{"compound": "bare CoSi2(111), ending in a Si-Co-Si trilayer", "system": "surface Co atom (bonded to 7 Si, and to Br of the adsorbate; 0.5 Å below the adsorbate-free surface's top heavy atom; one of 2 alike) beside reacted Br2 (split into 2 × Br (on Co and Si)), coverage 0.91 per nm²", "method": "PBEsol ΔSCF on r²SCAN+rVV10 geometries", "remark": "its lab check passed, but had no case like this; other products may be lower", "core-level Co 2p3/2 binding-energy shift (relative to the substrate's own line) [eV]": -0.29}
{"compound": "pristine cobalt (0001) substrate", "system": "surface Co atom (bonded to 9 Co, and to O and C of the adsorbate; level with the adsorbate-free surface's top heavy atom; one of 2 alike) beside reacted Mo(CO)6 (split into C5MoO5 (on Co) and CO (on Co)), coverage = 1.19/nm2", "method": "PBEsol ΔSCF on r²SCAN+rVV10 geometries", "remark": "its lab check passed, but had no case like this; other products may be lower; about the mean of a spin-split line", "core-level Co 2p3/2 binding-energy shift (relative to the substrate's own line) [eV]": -0.16}